First-principles data

[rVV10] TaBTe (space group R-3m): formation energy = -0.39 eV/atom
[r²SCAN+SOC] Sr2Ag3Al (space group Cm): formation energy = -0.27 eV/atom
[PET-OMAD-S (machine-learned potential)] TlAlPAs (space group P-4m2): formation energy = -0.12 eV/atom
[DFT (r2SCAN)] YZr3N4 (space group Cmmm): formation energy = -1.95 eV/atom
[optB86b-vdW] BaWAs3 (space group C2/m) (remark: doubtful: it includes the strain energy of another functional's geometry): formation energy = -0.23 eV/atom
[DFT (r2SCAN)] Ga2SnS (space group I-42d): formation energy = -0.29 eV/atom
[DFT (LDA)] BaAl2Se4 (space group Ama2) (remark: doubtful: it includes the strain energy of another functional's geometry): formation energy = -1.18 eV/atom
[hybrid DFT (HSE06)] K2GeMoN4 (space group I-4): formation energy = -0.32 eV/atom
[MACE-MPA-0+D3(BJ) (machine-learned potential)] BaSrSe2O8 (space group R-3): formation energy = -1.89 eV/atom
[hybrid DFT (HSE06)] ordered PdIn0.5Al0.5 (space group P63/mmc) (remark: doubtful: it includes the strain energy of another functional's geometry): formation energy = -0.83 eV/atom
[TM] Ag3BiTe4 (space group I-42m): formation energy = 0.11 eV/atom
[TPSS] copper indium telluride (space group R3m) (remark: doubtful: it includes the strain energy of another functional's geometry): formation energy = -0.16 eV/atom [experimental value: CuInTe2 (I-42d): formation enthalpy -107.1 kJ/mol, or -0.2775 eV/atom]
[vdW-DF-C09] CaMgLaGa (space group F-43m): formation energy = -0.34 eV/atom
[DFT-PBEsol] ZrTa2C3 (space group Immm): formation energy = -0.79 eV/atom
[r²SCAN+SOC] TaW2Mo (space group Pm): formation energy = -0.08 eV/atom
[RPA@r²SCAN] HfAuAl (space group P-6m2): formation energy = -0.52 eV/atom